1. BaPr2Sc2O7 in P42/mnm, vacancy on the praseodymium sublattice: DFT-HSE06 (remark: further charges may be stable; 4f levels left out) transition level (+3/+1) above Ev 0.34 eV, transition level (+3/+1) below Ec 4.83 eV, donor level (+1/0) above Ev 1.06 eV, donor level (+1/0) below Ec 4.12 eV, acceptor level (0/-1) above Ev 1.41 eV, acceptor level (0/-1) below Ec 3.76 eV